Calculated properties

We ran PBE on a (100)-oriented surface of NbMo₂ (space group Fmmm, orthorhombic) (8.0 Å slab) and found that its mean nearest-neighbour (NN) spacing is 2.582 Å, its slab thickness d between the centres of the outermost atoms is 6.309 Å and its shortest interatomic distance d_min is 2.449 Å.
We ran rev-vdW-DF2 on a two-dimensional (2D) nanosheet of dibasic lead sulfate (Pb₃SO₆) (space group P2₁/m, monoclinic) (N = 2 layers) and found that its mean nearest-neighbour (NN) spacing is 1.883 Å, its out-of-plane distance between the outermost atoms is 15.85 Å and its average layer spacing d_avg is 7.925 Å.